First-principles data

BaPdSnSi2 in I4mm, on the lattice of BaPdGeSi2 | mBEEF | electronic density of states near the Fermi level (within about 0.2 eV): 0.311 states/eV per atom
CsDyS2 (cesium dysprosium sulfide) in P6_3/mmc | HSE06 | electronic density of states near the Fermi level (within about 0.2 eV): 0.730 states/eV per atom | spin polarization P close to the Fermi level: -100 % | maximum atom-resolved spin moment: 4.908 Bohr magnetons
TaRu3Ge2 (tantalum ruthenium germanide) in P4/mmm, under uniaxial strain of -0.8% in the [001] direction | PBEsol | electronic density of states near the Fermi level (within about 0.2 eV): 0.561 states/eV per atom | uniaxial stress (+ tensile, − compressive): -1.733 GPa
MgCo2B2 (magnesium cobalt boride) in I4/mmm | HISS+SOC | electronic density of states near the Fermi level (within about 0.2 eV): 0.132 states/eV per atom
NbPt2 intermetallic in P6/mmm, pressurized to 12 GPa | r²SCAN | electronic density of states near the Fermi level (within about 0.2 eV): 1.104 states/eV per atom | average Fermi velocity: 4.567 10⁵ m/s
Zr2CO in R-3m | HSE06 | electronic density of states near the Fermi level (within about 0.2 eV): 0.232 states/eV per atom | average Fermi velocity: 7.482 10⁵ m/s | shear modulus (VRH average): 121.8 GPa | Young's modulus E in the Hill approximation: 306.9 GPa | elastic stiffness coefficient c11: 388.9 GPa | elastic stiffness coefficient c12: 146.3 GPa
W4Rh intermetallic in I4/m | r²SCAN | electronic density of states near the Fermi level (within about 0.2 eV): 0.992 states/eV per atom
InGa3TiSb5 in R3m | r²SCAN | electronic density of states near the Fermi level (within about 0.2 eV): 0.247 states/eV per atom | spin polarization P close to the Fermi level: 91.51 % | maximum atom-resolved spin moment: 0.969 Bohr magnetons
Rb2PdF5 in P4/mmm | r²SCAN+SOC | electronic density of states near the Fermi level (within about 0.2 eV): 0.068 states/eV per atom
Al5N2P2As in R3m | optB88-vdW | electronic density of states near the Fermi level (within about 0.2 eV): 0.045 states/eV per atom
In4GaAsSb4 in R3m | LDA | electronic density of states near the Fermi level (within about 0.2 eV): 0.048 states/eV per atom
CuCdAs (copper cadmium arsenide) in P6_3mc | PBEsol | electronic density of states near the Fermi level (within about 0.2 eV): 0.160 states/eV per atom
TaNbSSe3 in P3m1 | r²SCAN+D3(BJ) | electronic density of states near the Fermi level (within about 0.2 eV): 0.842 states/eV per atom
Co2NiSn2 intermetallic in R3m | HSE06 | electronic density of states near the Fermi level (within about 0.2 eV): 0.329 states/eV per atom
Ti3Se in Cmcm | HSEsol | electronic density of states near the Fermi level (within about 0.2 eV): 0.371 states/eV per atom
Cr2Fe in Cmcm | OFR2 | electronic density of states near the Fermi level (within about 0.2 eV): 1.067 states/eV per atom | spin polarization P close to the Fermi level: 37.46 % | maximum atom-resolved spin moment: 1.765 Bohr magnetons
CaFe2Al3 in P4/mmm, +1.12% shear strain between [110] and [001] | HSE06 | electronic density of states near the Fermi level (within about 0.2 eV): 0.242 states/eV per atom | spin polarization P close to the Fermi level: -0.22 % | maximum atom-resolved spin moment: 2.771 Bohr magnetons | E_strained − E_unstrained: 0.324 meV per atom | tangential stress: 0.556 GPa
AlRh intermetallic in I4_1/amd, lattice fixed to that of AlCu | PBEsol | electronic density of states near the Fermi level (within about 0.2 eV): 0.712 states/eV per atom | average Fermi velocity: 4.124 10⁵ m/s | ħω_p (directional average): 5.618 eV | ħω_p,ab: 5.574 eV | bare c-axis plasma frequency ωp,c: 5.704 eV | ⟨ρλ⟩ (orientational average): 8.344 10⁻¹⁶ Ω m²
V2Ni intermetallic in Fmmm, biaxially strained by +2% in the (010) plane, cell otherwise fixed | LDA | electronic density of states near the Fermi level (within about 0.2 eV): 1.064 states/eV per atom | average Fermi velocity: 3.197 10⁵ m/s | E_strained − E_unstrained: 14.96 meV per atom | mean in-plane stress σ∥ (positive = tensile): 9.625 GPa
TaNb3AsBi3 in Pmm2, under uniaxial strain of +2.4% in the [010] direction | HISS | electronic density of states near the Fermi level (within about 0.2 eV): 0.199 states/eV per atom | E_strained − E_unstrained: 4.642 meV per atom | uniaxial stress (+ tensile, − compressive): 2.954 GPa
Mg2Pt intermetallic in I4/mcm | BEEF-vdW (remark: doubtful) | electronic density of states near the Fermi level (within about 0.2 eV): 0.252 states/eV per atom
CdNbCu4 intermetallic in F-43m | PBEsol | electronic density of states near the Fermi level (within about 0.2 eV): 0.905 states/eV per atom | shear modulus (VRH average): 63.19 GPa | Young's modulus E in the Hill approximation: 167.7 GPa | elastic stiffness coefficient c11: 221.2 GPa | elastic stiffness coefficient c12: 131.5 GPa | elastic stiffness coefficient c44: 79.53 GPa
InGa2PBi2 in I-4m2 | PBEsol | electronic density of states near the Fermi level (within about 0.2 eV): 0.158 states/eV per atom | shear modulus (VRH average): 19.21 GPa | Young's modulus E in the Hill approximation: 50.83 GPa | elastic stiffness coefficient c11: 73.78 GPa | elastic stiffness coefficient c12: 31.59 GPa | elastic stiffness coefficient c13: 37.62 GPa
WMo2AlN4 (tungsten molybdenum aluminum nitride) in P3m1 | r²SCAN | electronic density of states near the Fermi level (within about 0.2 eV): 0.573 states/eV per atom
CaRuCu2 in R3m | r²SCAN | electronic density of states near the Fermi level (within about 0.2 eV): 0.652 states/eV per atom | average Fermi velocity: 2.637 10⁵ m/s
TaRh2 intermetallic in Cmmm, biaxially strained by +1.6% in the (001) plane, cell otherwise fixed | PBEsol | electronic density of states near the Fermi level (within about 0.2 eV): 0.487 states/eV per atom | E_strained − E_unstrained: 13.58 meV per atom | mean in-plane stress σ∥ (positive = tensile): 8.960 GPa
AuPbBi intermetallic in P3m1 | HSE06 (remark: doubtful: it relaxed to a cell whose proportions differ from the given one's by over 8%) | electronic density of states near the Fermi level (within about 0.2 eV): 0.242 states/eV per atom | average Fermi velocity: 8.846 10⁵ m/s
Ti3Cu intermetallic in I4/mmm | OFR2 | electronic density of states near the Fermi level (within about 0.2 eV): 1.449 states/eV per atom | average Fermi velocity: 1.811 10⁵ m/s
YNiAs (yttrium nickel arsenide) in P6_3/mmc | HSE06 | electronic density of states near the Fermi level (within about 0.2 eV): 0.277 states/eV per atom | shear modulus (VRH average): 57.23 GPa | Young's modulus E in the Hill approximation: 147.6 GPa | polycrystalline Poisson's ratio ν (Hill average): 0.289 | longitudinal wave velocity of the polycrystalline aggregate: 5.301 km/s | polycrystalline transverse sound velocity: 2.888 km/s
Ir2CuSn intermetallic in Fm-3m | r²SCAN | electronic density of states near the Fermi level (within about 0.2 eV): 0.318 states/eV per atom | average Fermi velocity: 7.277 10⁵ m/s
LaY2Ga intermetallic in P4/mmm | TASK | electronic density of states near the Fermi level (within about 0.2 eV): 0.798 states/eV per atom | average Fermi velocity: 3.665 10⁵ m/s
Au3PS4 in P-43m | LDA | electronic density of states near the Fermi level (within about 0.2 eV): 0.149 states/eV per atom